Simulation summary

crystal  space group  case  method  result
monoclinic Ge31MoTe8Se24  Cm, #8  -  hybrid DFT (HSE06)  calculated band gap Eg 0.00 eV
tetragonal LaPtSi (lanthanum platinum silicide)  I41md, #109  neutral lanthanum vacancy defect  DFT (r2SCAN)  vacancy-induced Δμ_tot 0.00 Bohr magnetons